Computed values

When a Cr atom occupying an Al lattice site (CrAl) in alpha-alumina (charge +2, spin 1/2, about C1 symmetry, nucleus: O with 1 Cr at 1.82 Å and 3 Al at 1.92 to 2.07 Å, 1.82 Å from the atom with the most spin) is calculated with r2SCAN on HSE06 geometries (remark: in a test radical the isotropic part was over 25% off the all-electron value), the isotropic ¹⁷O HFCC is -3.21 MHz and the ¹⁷O anisotropic hfi parameter (A∥ − a)/2 is -11.2 MHz.